DFT results

1. Ta₄Nb₃Co₆ (R3̄m): r²SCAN electronic density of states N(EF) with SO coupling 0.88 per eV per atom, E_coh with spin-orbit coupling 6.04 eV atom⁻¹
2. SrAu4In6 (I-42m): r²SCAN electronic density of states N(EF) with SO coupling 0.40 per eV per atom